DFT results

crystal  space group  case  method  distance from manganese to the furthest atom in its first coordination sphere [Å]  strain averaged over the two transverse directions [%]
Mn-Cu compound MnCu$_2$  Pnma  uniaxial strain ε = +3% along [100]  DFT (PBE)  2.702  -1.033